First-principles data

Formula  Space group  System  Theory  Remark  Formation energy [eV/atom]  experiment
I3 N1 Tl6  Fm-3m  -  PET-MAD-S 1.6 (machine-learned potential)  -  -0.10  -
Br3 Cl3 Sc2  R3  -  SevenNet-0+D3(BJ) (machine-learned potential)  -  -2.17  -
BaFe2ZrO6  P4/mmm  -  PBEsol  -  -2.05  -
Al1 In3 N6 Sc2  P2/m  -  rSCAN  doubtful: it includes the strain energy of another functional's geometry  -0.82  -
C6 Si3 Ta1 V2  P3m1  -  PET-MAD-S 1.6 (machine-learned potential)  -  -0.15  -
Nb1 Se5 Ta1  Pmm2  -  PBE  doubtful: it relaxed to a cell whose proportions differ from the given one's by over 8%  -0.48  -
Bi1 Se4 Ta1  P-6m2  -  PET-MAD-S 1.6 (machine-learned potential)  doubtful: it includes the strain energy of another functional's geometry  -0.37  -
Bi1 Ga1 O4  P3121  -  PBE  -  -1.04  -
C3 Hf4 N1  Pm-3m  -  PBE  doubtful: it includes the strain energy of another functional's geometry  -1.25  -
Cd1 Se2 Sn2 Te1  C2/c  ordered, space group C2, 56% unlike pairs  PBEsol  -  -0.38  -
YCrFe11  Imm2  -  PBE  -  -0.02  -
β-Ge3N4  -  -  r2SCAN  -  -0.16  Ge3N4 (phase not stated): formation enthalpy = -65.3 kJ/mol (298 K)
ZnIn6SnN8  P3m1  -  SevenNet-0 (machine-learned potential)  -  0.05  -
Al1 N1 Ti2  P63/mmc  -  r2SCAN  doubtful: it includes the strain energy of another functional's geometry  -1.31  -
Ga2Al2P3As  Amm2  -  PBE  -  -0.50  -
Al1 Ba2 Ni2  Fdd2  -  PBE  -  -0.10  -
Ag1 P2 Se6 Ta1  C2  -  RPBE  doubtful: it includes the strain energy of another functional's geometry  -0.11  -
Al1 In1 N2  R-3m  -  MACE-MPA-0 (machine-learned potential)  -  -0.38  -
Ge2 Nb1 O6 Zr1  Pmm2  -  LDA  doubtful: it includes the strain energy of another functional's geometry  -2.41  -
Al2 C1 N1 Zr4  P312  -  BLYP  doubtful: it includes the strain energy of another functional's geometry  -0.97  -
Au1 Cu1 Sn8  C222  -  PBE  doubtful: it includes the strain energy of another functional's geometry  -0.01  -
Mg3 O4 Zn1  P-3m1  ordered, space group P-3m1, 25% unlike pairs  PBE  -  -2.36  -
YScGa2O6  R3  -  MACE-MPA-0 (machine-learned potential)  -  -2.76  -
HfSnO4  P-4m2  -  PBE  doubtful: it includes the strain energy of another functional's geometry  -2.44  -
W3TiS4Te4  Pm  -  MACE-MPA-0 (machine-learned potential)  doubtful: it includes the strain energy of another functional's geometry  -0.48  -
WMoO6  P4mm  -  LDA  doubtful: it includes the strain energy of another functional's geometry  -2.34  -
Pb1 Se5 Sn4  I4/mmm  -  PBE  -  -0.46  -
Ag1 Na1 Sc2 Te4  P4/mmm  -  PBEsol  -  -0.82  -
Au2In  P63/mmc  -  optB88-vdW  doubtful: it includes the strain energy of another functional's geometry  -0.05  -
CdGa2SnO6  P-3m1  -  rev-vdW-DF2  -  -1.67  -
N2 Si1 Zn1  P3m1  -  revPBE+D3(BJ)  -  -0.52  -
Cd2 Mg1 O6 W1  I4/m  -  PBE  -  -1.80  -